wurtzite AlN in P63mc, neutral aluminum vacancy, Al-rich limit, 36-atom supercell; SCAN (remark: doubtful: it includes the strain energy of another functional's geometry); defect formation enthalpy ΔH_f 9.44 eV
WSiC2 in P63mc, neutral W vacancy, 32-atom cell, from the pure elements; DFT (PBE); defect formation enthalpy ΔH_f 2.27 eV
PdSeS in P21/c, neutral sulfur antisite on the selenium site, relative to the pure elements, supercell of 24 atoms; PET-OMat-S (machine-learned potential) (remark: doubtful: it includes the strain energy of another functional's geometry); defect formation enthalpy ΔH_f -0.08 eV
BaSrTi2O6 in Pm, neutral oxygen interstitial, relative to the pure elements, supercell of 30 atoms; r2SCAN meta-GGA (remark: doubtful: it includes the strain energy of another functional's geometry); defect formation enthalpy ΔH_f 1.90 eV
YScAl4N6 in Cm, neutral aluminum vacancy (site 2 of 2), relative to the pure elements, supercell of 36 atoms; SevenNet-0 (machine-learned potential); defect formation enthalpy ΔH_f 7.84 eV
ordered Sn0.25Si0.75 in P-4m2, neutral oxygen at an interstitial site, Sn-rich limit, 32-atom supercell; DFT (PBE) (remark: doubtful: it includes the strain energy of another functional's geometry); defect formation enthalpy ΔH_f -2.67 eV
In2YAlN4 in P3m1, neutral aluminum vacancy, biaxial ε_∥ = +1.5%, (0001) plane in the ordered lattice's basis, cell size 32 atoms, μ_i at pure-element values; DFT (PBE); defect formation enthalpy ΔH_f 6.88 eV
Ca2Ge in Fm-3m, neutral Ge vacancy, 48-atom cell, Ge-rich; DFT (PBEsol); defect formation enthalpy ΔH_f 2.68 eV